Simulation summary

SOGGA gives monoclinic Al2CoPt2Pd4 (space group Cm) (remark: doubtful: it includes the strain energy of another functional's geometry) an energy of mixing from Pd6CoAl2 and Pt6CoAl2 in the Fmmm structure of -6.564 meV/atom.